First-principles data

crystal  symmetry  system  theory  remark  result
CoCs₂F₆Li  R-3m  +2% biaxial strain in the (0001) plane  PBE  -  net spin moment 0.40 μB/atom
Hf₂O₈SiTi  Cmm2  -  MACE-MPA-0 (machine-learned potential)  -  ΔHf -3.26 eV per atom
CuPt-ordered Ga₀.₅Al₀.₅As  R3m  -3% uniaxial strain along [0001]  MACE-MPA-0 (machine-learned potential)  without LO-TO splitting  highest optical phonon frequency at Γ 340 cm^-1
ordered WSe₀.₂₅S₁.₇₅  Cm  -3.6% biaxial strain in the (100) plane, other dimensions held  PBE  doubtful  electron effective mass m* 0.39 m_e
GaAlBi2  P3m1  -  PBEsol  -  elastic constant C33 87.87 GPa; elastic constant C44 17.46 GPa; Voigt-Reuss-Hill Poisson ratio ν_VRH 0.284; longitudinal sound speed in the polycrystalline material 3.259 km s⁻¹; aggregate shear-wave velocity VS 1.789 km s⁻¹; elastic-constant Debye temperature TD 187.3 K
InSb₃Se₂Te₄  -  ultrathin sheet  LDA  doubtful: it includes the strain energy of another functional's geometry  ΔHf -0.15 eV per atom
TaNbN2  P2/m  at 12 GPa  LDA  -  lattice constant a 5.295 angstrom; unit-cell parameter b 3.051 angstrom; lattice constant c 7.463 angstrom; theoretical density 12.47 g/cc; average distance from each atom to its closest neighbor 2.134 angstrom; shortest Nb–neighbor distance in the first coordination shell 2.156 angstrom
C₂Mg₂O₃Se₃  C2  on the lattice of Mg2C2O3S3  PBE0@PBE  -  theoretical Eg 4.08 eV
monoclinic O₃Sc₂  -  +4.5% uniaxial strain along [001]  PBEsol  -  longest center-to-vertex distance in the O coordination polyhedron 2.586 angstrom; ⟨ε⊥⟩ -1.001 %
zircon-type BNbO₄  -  -  HSE06  -  theoretical Eg 4.18 eV
SnZnGe2N4  Cm  -  HSE06  -  theoretical minimum vertical band gap 1.571 eV
BiGa₃LiTl₃  P4mm  -  revPBE+D3(BJ)  -  theoretical Eg 0.00 eV